Calculations on Sb vacancy in Na2AuSb (space group Cmcm) with HSE yield a charge-state transition level (+/0) referenced to the VBM of 0.67 eV and a charge-state transition level (+/0) under the CBM of 0.00 eV.